Computed values

According to PBEsol ΔSCF on r2SCAN+rVV10 geometries, a surface Rh atom (bonded to 9 Rh, and to Ta of the adsorbate; 0.2 Å above the adsorbate-free surface's top heavy atom) beside reacted Ta(NMe2)5 (split into C8H24N4Ta (on Rh) and C2H6N (on Rh)) on adsorbate-free Rh (111) facet (surface concentration Γ = 1.01 nm⁻²) (remark: its lab check passed, but had no case like this; other products may be lower) has a core-level Rh 3d5/2 binding energy (from the Fermi level, calibrated to one measured line) of 307.06 eV and a core-level Rh 3d5/2 binding-energy shift (relative to the substrate's own line) of -0.15 eV.
According to rev-vdW-DF2, the elementary step Ti(CH$_2$)Cl$_3$* → TiCl$_3$* + CH$_2$* on Al-terminated γ-phase TiAl(110) (remark: this method puts whole depositions too far uphill) has a reaction energy (each species adsorbed separately) of -0.27 eV.
At the r²SCAN level, an O atom (bonded to 1 In, 1 Ga and 1 Zn; 3.82 Å from the defect) at an O vacancy (charge 0; the missing O was bonded to 1 In, 1 Ga and 2 Zn; nearest metals Ga at 1.5 Å, In at 1.9 Å, Zn at 2.2 Å, Zn at 2.5 Å and In at 3.5 Å) in amorphous InGaZnO4 (cooled at 270 K/ps) (remark: such values missed their lab check; a learned potential made the glass; the sign means little, as η is near 1) shows a quadrupole coupling C_Q of ¹⁷O of 4.24 MHz and a field-gradient asymmetry η of 0.96.
At the ωB97M-V//ωB97X-D3(BJ) level, the O-loss channel forming Ir(OH)$_2$⁻ in DEA to gaseous IrO(OH)$_2$ (remark: not checked against measurements) shows a thermochemical threshold energy at 0 K of 2.72 eV.
At the r2SCAN + T-matrix and Boltzmann transport level, Cu at an interstitial site in diamond (carbon) (q = +1, without phonon-carrier scattering) (remark: this method missed its lab check on dopants that give free carriers; may not be converged in the phonon mesh; rough, as a distortion around the defect is nearly unstable) shows a threshold defect concentration (lowering the lattice thermal conductivity at 300 K by 10%) of 7.8e+17 cm⁻³ and a threshold defect concentration (lowering the lattice thermal conductivity at 300 K by 50%) of 1.1e+19 cm⁻³.
At the optB88-vdW//rev-vdW-DF2 level, RuHF4(ads) → RuF4(ads) + H(ads) on the Ru(0001) surface (remark: this method puts whole depositions too far uphill) shows a reaction energy (each species adsorbed separately) of -0.43 eV.
According to GGA-PBEsol, the Σ13 (31-40)[0001] symmetric tilt grain boundary in hcp Re (remark: not checked against measurements; the cut leaves faces that lie above the crystal's plain ones) has a work of separation of 5.85 J/m².
According to HSE, a vacancy of Al in alpha-Al2O3 (R-3c) (charge -1, spin 1, about C1 symmetry, nucleus: Al with 6 O at 1.82 to 1.97 Å, 1.93 Å from the atom with the most spin) (remark: the isotropic part lacks core polarization) has an isotropic ²⁷Al hyperfine coupling a of -11.4 MHz and an axial ²⁷Al hyperfine coupling b (A∥ = a + 2b) of 0.65 MHz.
At the r2SCAN+rVV10//rev-vdW-DF2 level, the reaction Mo((CH3)3CN)2(N(CH3)2)2* + H* → Mo((CH3)3CN)2(N(CH3)2)* + HN(CH3)2* on Mo(110) precovered with 4.6 H per nm² (surface cell area 1.75 nm²) (remark: the same calculation in rev-vdW-DF2 missed its lab check on clean surfaces' barriers; the barrier may be too low, as DFT didn't follow the whole path; DFT didn't follow the whole path) shows an activation barrier from the separately adsorbed reactants of 1.69 eV.
According to r²SCAN, FE-phase ZrO$_2$ (Pca21) with [La] = 6.25% of cation sites, compensating [V_O] = 1.56% of O sites and the dopants filling consecutive cation c-planes one by one (zero external stress, Zr$_{30}$La$_2$O$_{63}$ periodic cell, one domain, index 1 for the long axis and 3 for the polar axis, pointing along P relative to fluorite) (remark: not checked against measurements) has a piezoelectric constant d33 of -2.4 pm/V, a piezoelectric constant d31 of -3.2 pm/V, a piezoelectric constant d32 of -4.6 pm/V, a piezoelectric constant d15 of -3.5 pm/V, a piezoelectric constant d24 of 9.7 pm/V and a piezoelectric constant d33,f of a clamped film (along c) of -4.79 pm/V.
According to ωB97M-V//ωB97X-D3(BJ), the gas-phase ligand exchange Ti(N(CH3)2)4 + Al(CH3)3 → Ti(N(CH3)2)3(CH3) + Al(N(CH3)2)(CH3)2 (remark: not checked against measurements) has a reaction enthalpy at 298 K of 2.3 kJ/mol, a Gibbs energy of reaction at 100 °C and 1 bar of 3.6 kJ/mol, a Gibbs energy of reaction at 200 °C and 1 bar of 2.7 kJ/mol, a Gibbs energy of reaction at 300 °C and 1 bar of 1.7 kJ/mol and a Gibbs energy of reaction at 400 °C and 1 bar of 0.5 kJ/mol.
At the r2SCAN+rVV10 level, the reaction Hf-N + H2O → Hf-OH + H-N of one molecule with one Hf-N bond in non-crystalline Hf$_2$Si$_2$O$_5$N$_2$ (at the bond with the lowest TS energy found) (remark: barely checked against measurements; a learned potential made the glass; probably about 0.2 eV too low, to judge by coupled cluster on molecules; the search is unsure in glasses with a metal; the attacked bond doesn't fully break; includes the molecule's move from another atom, where it may react more easily) shows an activation barrier (from the molecule's lowest state beside the bond) of 0.15 eV.